Simulation summary

| Formula | Case | Theory | Remark | Result |
|---|---|---|---|---|
| amorphous InGaZnO4 cooled from the melt at 270 K/ps | O atom (neighbours Ga at 1.85 Å (which has 4 O), Ga at 1.90 Å (4 O), Ga at 1.98 Å (5 O)), defect-free, melt-quenched sample 6, broadened by 1 eV, energy scale aligned to the experimental peak of ZnO | r²SCAN with half a core hole | such values missed their lab check; a learned potential made the glass | onset of the O K-edge absorption (where the cross-section reaches 0.25 Mb) 532.88 eV; centroid of the O K-edge absorption (over 528 to 548 eV) 539.16 eV; peak energy of the O K-edge absorption (1st of 4 peaks) 534.8 eV; peak energy of the O K-edge absorption (2nd of 4 peaks) 536.7 eV; peak energy of the O K-edge absorption (3rd of 4 peaks) 539.4 eV; peak energy of the O K-edge absorption (4th of 4 peaks) 545.7 eV |
| amorphous Ga-Zn mixed oxide with a molar Ga-to-Zn ratio of 2:1 | O atom (neighbours Ga at 1.89 Å (which has 4 O), Ga at 1.90 Å (4 O), Ga at 2.00 Å (5 O)), defect-free, melt-quenched sample 7, broadened by 1 eV, energy scale aligned to the experimental peak of ZnO | LAK with a full core hole on r²SCAN geometries | such values missed their lab check; a learned potential made the glass | onset of the O K-edge absorption (where the cross-section reaches 0.25 Mb) 532.70 eV; centroid of the O K-edge absorption (over 528 to 548 eV) 538.47 eV; peak energy of the O K-edge absorption (1st of 3 peaks) 534.0 eV; peak energy of the O K-edge absorption (2nd of 3 peaks) 537.1 eV; peak energy of the O K-edge absorption (3rd of 3 peaks) 540.2 eV |
| amorphous oxide with a metal composition of In:Ga:Zn = 1:4:1 | O atom (of those within 4 Å) whose 1s level changes most at an O vacancy (charge 0) | LAK with a full core hole on r²SCAN geometries | such values missed their lab check; a learned potential made the glass; some sites may ionize in a larger cell; some sites include a lasting rearrangement of the glass | onset of the O K-edge absorption (where the cross-section reaches 0.25 Mb, with 1 eV broadening, calibrated to ZnO's measured peak, mean over the 3 sites where it's bonded to 1 In, 1 Ga and 1 Zn) 531.76 eV; centroid of the O K-edge absorption (over 528 to 548 eV, with 1 eV broadening, calibrated to ZnO's measured peak, mean over 32 sites) 538.68 eV; centroid of the O K-edge absorption (over 528 to 548 eV, with 1 eV broadening, calibrated to ZnO's measured peak, lowest of 32 sites) 538.32 eV; centroid of the O K-edge absorption (over 528 to 548 eV, with 1 eV broadening, calibrated to ZnO's measured peak, highest of 32 sites) 539.66 eV; scatter (1σ) of the centroid of the O K-edge absorption (over 32 sites) 0.29 eV; centroid of the O K-edge absorption (over 528 to 548 eV, with 1 eV broadening, calibrated to ZnO's measured peak, mean over the 8 sites where it's bonded to 3 Ga) 538.79 eV |